compound; symmetry; case; theory; remark; ω_max(Γ) [cm^-1]
In2Ga4NP4As; P1; +1% equibiaxial strain in (100); r²SCAN; without LO-TO splitting; 530
MnFe2ZnN; P4/mmm; -; MACE-MPA-0 (machine-learned potential); without LO-TO splitting; 545
RuPtCuAl; F-43m; -; PBEsol; without LO-TO splitting; 310
NiAuAl2; P3m1; -; HSE06; without LO-TO splitting; 362